| Crystal | System | Theory | Remark | Result |
|---|---|---|---|---|
| amorphous In-Ga-Zn oxide (In:Ga:Zn = 1:3:2) | O atom (bonded to 2 In and 1 Ga; 3.59 Å from the defect) at an O vacancy (charge 0; the missing O was bonded to 2 In and 1 Ga; nearest metals Ga at 1.6 Å, In at 1.7 Å, In at 2.2 Å, Zn at 2.7 Å and Ga at 2.7 Å) | LAK on r2SCAN geometries | such values missed their lab check; a learned potential made the glass | ¹⁷O quadrupolar coupling constant C_Q 4.98 MHz |
| amorphous mixed oxide of indium, gallium and zinc in the atomic proportions 1:1:2 | O atom (bonded to 2 Ga and 1 Zn at 1.84 to 1.95 Å), defect-free, quenched sample 5 | r2SCAN with semicore states | such values missed their lab check; a learned potential made the glass | ¹⁷O quadrupolar coupling constant C_Q 5.16 MHz |
| amorphous In-Ga-Zn oxide (In:Ga:Zn = 3:1:1) | O atom (bonded to 4 In at 2.16 to 2.37 Å), defect-free, quenched sample 4 | r2SCAN with semicore states | such values missed their lab check; a learned potential made the glass | ¹⁷O quadrupolar coupling constant C_Q 2.51 MHz |
| a-InGaO (In:Ga = 1:5) | O atom (neighbours Ga at 1.83 Å (which has 4 O), Ga at 1.90 Å (4 O), Ga at 2.05 Å (4 O); 2.29 Å from the defect) at an O vacancy holding one H (charge -1; as H on metal; the missing O was bonded to 3 Ga; nearest metals Ga at 1.8 Å, Ga at 1.9 Å, Ga at 2.2 Å, Ga at 3.3 Å and Ga at 3.9 Å) | LAK on r2SCAN geometries | such values missed their lab check; a learned potential made the glass; metals trap two of the electrons, and in HSE06 such forms are almost never as stable as charge +1 | ¹⁷O quadrupolar coupling constant C_Q 5.00 MHz; quadrupolar asymmetry parameter η_Q 0.79 |
| amorphous In-Ga-Zn oxide (In:Ga:Zn = 2:1:2) | O atom (neighbours Zn at 1.94 Å (which has 3 O), In at 2.13 Å (4 O), In at 2.16 Å (5 O), In at 2.37 Å (5 O); 2.38 Å from the defect) at an O vacancy holding one H (charge +1; as H on metal; the missing O was bonded to 3 In and 1 Zn; nearest metals Zn at 1.8 Å, In at 2.2 Å, In at 2.4 Å, In at 2.6 Å and In at 3.2 Å) | LAK on r2SCAN geometries | such values missed their lab check; a learned potential made the glass; the sign means little, as η is near 1 | ¹⁷O quadrupolar coupling constant C_Q 1.47 MHz; quadrupolar asymmetry parameter η_Q 0.77 |
| reduced-density amorphous InGaZnO4 (ρ = 5.53 g cm⁻³) | O atom (bonded to 2 In and 1 Zn; 2.80 Å from the defect) at interstitial H (charge -1; as a hydroxyl; nearest metals Ga at 2.2 Å, Zn at 2.4 Å, In at 2.7 Å, Ga at 2.8 Å and Zn at 2.9 Å) | HSE06 on r2SCAN geometries | such values missed their lab check; a learned potential made the glass; metals trap two of the electrons, and in HSE06 such forms are almost never as stable as charge +1; includes a lasting rearrangement of the glass | ¹⁷O quadrupolar coupling constant C_Q 4.73 MHz |
| amorphous mixed oxide of indium, gallium and zinc in the atomic proportions 4:2:3 | O atom (bonded to 2 In, 1 Ga and 1 Zn; 2.95 Å from the defect) at an O vacancy holding one H (charge +1; as H on metal; the missing O was bonded to 2 In and 2 Zn; nearest metals Zn at 1.8 Å, Zn at 1.9 Å, In at 2.0 Å, In at 2.6 Å and In at 3.7 Å) | LAK on r2SCAN geometries | such values missed their lab check; a learned potential made the glass | ¹⁷O quadrupolar coupling constant C_Q -2.37 MHz |
| a-InGaO (In:Ga = 3:1) | O atom (bonded to 3 In and 1 Ga; to 2 In and 1 Ga without the defect; 3.02 Å from the defect) at an O vacancy holding one H (charge -1; as H on metal; the missing O was bonded to 3 In and 1 Ga; nearest metals In at 2.1 Å, Ga at 2.2 Å, In at 2.5 Å, In at 2.7 Å and In at 3.7 Å) | DFT-r2SCAN | such values missed their lab check; a learned potential made the glass; it may ionize in a larger cell; metals trap two of the electrons, and in HSE06 such forms are almost never as stable as charge +1 | ¹⁷O quadrupolar coupling constant C_Q -3.98 MHz; quadrupolar asymmetry parameter η_Q 0.64 |
| amorphous mixed oxide of indium, gallium and zinc in the atomic proportions 1:3:6 | O atom (bonded to 1 In, 1 Ga and 1 Zn; to 1 In, 1 Ga and 2 Zn without the defect; 2.74 Å from the defect) at interstitial H (charge -1; as a hydroxyl; nearest metals Ga at 2.3 Å, Zn at 2.4 Å, Zn at 2.7 Å, Zn at 2.8 Å and In at 3.0 Å) | LAK on r2SCAN geometries | such values missed their lab check; a learned potential made the glass; metals trap two of the electrons, and in HSE06 such forms are almost never as stable as charge +1; the sign means little, as η is near 1 | ¹⁷O quadrupolar coupling constant C_Q 3.14 MHz |
| amorphous mixed oxide of indium, gallium and zinc in the atomic proportions 1:2:1 | O atom (bonded to 1 In, 2 Ga and 1 Zn at 1.87 to 2.61 Å), defect-free, quenched sample 4 | r2SCAN with semicore states | such values missed their lab check; a learned potential made the glass | ¹⁷O quadrupolar coupling constant C_Q 3.79 MHz |
| a-InGaO (In:Ga = 1:2) | O atom (bonded to 2 In and 2 Ga at 1.83 to 2.27 Å), defect-free, quenched sample 1 | LAK on r2SCAN geometries | such values missed their lab check; a learned potential made the glass | ¹⁷O quadrupolar coupling constant C_Q -1.52 MHz |
| a-InGaO (In:Ga = 2:1) | O atom (bonded to 4 In at 2.07 to 2.34 Å), defect-free, quenched sample 2 | LAK on r2SCAN geometries | such values missed their lab check; a learned potential made the glass | ¹⁷O quadrupolar coupling constant C_Q 2.39 MHz |
| amorphous In-Ga-Zn oxide (In:Ga:Zn = 2:1:1) | O atom (bonded to 3 In; 3.33 Å from the defect) at interstitial H (charge -1; as H on metal; nearest metals Ga at 1.5 Å, In at 2.3 Å, In at 2.9 Å, In at 3.1 Å and In at 3.3 Å) | DFT-r2SCAN | such values missed their lab check; a learned potential made the glass; usually not the lowest form at this charge; includes a lasting rearrangement of the glass | ¹⁷O quadrupolar coupling constant C_Q 3.70 MHz; quadrupolar asymmetry parameter η_Q 0.55 |
| a-InZnO (In:Zn = 1:2) | O atom (bonded to 1 In and 3 Zn; 2.64 Å from the defect) (the higher in coupling of 2 such) at an O vacancy holding one H (charge -1; as H on metal; the missing O was bonded to 2 In and 2 Zn; nearest metals Zn at 1.9 Å, Zn at 2.0 Å, In at 2.2 Å, In at 2.4 Å and Zn at 3.3 Å) | DFT-r2SCAN | such values missed their lab check; a learned potential made the glass; it may ionize in a larger cell; metals trap two of the electrons, and in HSE06 such forms are almost never as stable as charge +1 | ¹⁷O quadrupolar coupling constant C_Q 2.62 MHz; quadrupolar asymmetry parameter η_Q 0.49 |
| a-GaZnO (Ga:Zn = 2:1) | O atom (bonded to 2 Ga and 1 Zn; 2.34 Å from the defect) at an O vacancy holding one H (charge -1; as H on metal; the missing O was bonded to 3 Ga; nearest metals Ga at 1.9 Å, Ga at 1.9 Å, Ga at 2.3 Å, Zn at 3.2 Å and Ga at 3.3 Å) | HSE06 on r2SCAN geometries | such values missed their lab check; a learned potential made the glass; metals trap two of the electrons, and in HSE06 such forms are almost never as stable as charge +1; the sign means little, as η is near 1 | ¹⁷O quadrupolar coupling constant C_Q 4.12 MHz |
| amorphous mixed oxide of indium, gallium and zinc in the atomic proportions 5:1:3 | O atom (bonded to 1 In and 2 Zn at 1.87 to 2.15 Å), defect-free, quenched sample 2 | HSE06 on r2SCAN geometries | such values missed their lab check; a learned potential made the glass | ¹⁷O quadrupolar coupling constant C_Q 2.76 MHz |
| amorphous In2O3 | O atom (bonded to 4 In; 3.70 Å from the defect) at an O vacancy (charge 0; the missing O was bonded to 4 In; nearest metals In at 2.0 Å, In at 2.0 Å, In at 2.4 Å, In at 2.7 Å and In at 4.0 Å) | HSE06 on r2SCAN geometries | such values missed their lab check; a learned potential made the glass; it may ionize in a larger cell | ¹⁷O quadrupolar coupling constant C_Q -1.87 MHz |
| amorphous mixed oxide of indium, gallium and zinc in the atomic proportions 5:1:6 | O atom (bonded to 3 In and 1 Zn; 1.92 Å from the defect) at interstitial H (charge -1; as a hydroxyl; nearest metals Zn at 2.3 Å, Zn at 2.4 Å, In at 2.7 Å, In at 2.7 Å and In at 3.1 Å) | LAK on r2SCAN geometries | such values missed their lab check; a learned potential made the glass; metals trap two of the electrons, and in HSE06 such forms are almost never as stable as charge +1; includes a lasting rearrangement of the glass; the sign means little, as η is near 1 | ¹⁷O quadrupolar coupling constant C_Q 2.31 MHz |
| a-InZnO (In:Zn = 5:1) | O atom (bonded to 3 In and 1 Zn; 2.64 Å from the defect) at an O vacancy holding one H (charge +1; as H on metal; the missing O was bonded to 4 In and 1 Zn; nearest metals Zn at 1.9 Å, In at 2.4 Å, In at 2.6 Å, In at 2.8 Å and In at 2.8 Å) | LAK on r2SCAN geometries | such values missed their lab check; a learned potential made the glass | ¹⁷O quadrupolar coupling constant C_Q -1.72 MHz |
| a-GaZnO (Ga:Zn = 1:2) | O atom (bonded to 4 Zn at 1.91 to 2.03 Å), defect-free, quenched sample 2 | HSE06 on r2SCAN geometries | such values missed their lab check; a learned potential made the glass | ¹⁷O quadrupolar coupling constant C_Q 1.30 MHz |